When a short-circuited Ir(111)/Hf₀.₅Zr₀.₅O₂(111)/Ir(111) capacitor with the film in the ferroelectric Pca2_1 phase (6 cation planes thick, ordered alloy, fcc Ir strained to fit the film, abrupt single-domain model, polarization counted from cubic fluorite, with 1/2 F added for each outermost cation at its top interface, polarized away from the top interface) is calculated with r2SCAN+rVV10 (remark: not checked against measurements; includes any change in the interface's reconstruction), the energy change from the stoichiometric interface (relative to F2 at 0 K, uncorrected) is -2.74 eV per F added.